stannite-type Ag$_{2}$FeSnS$_{4}$ was studied in DFT-PBE, where its largest on-site spin moment equals 3.125 Bohr magnetons.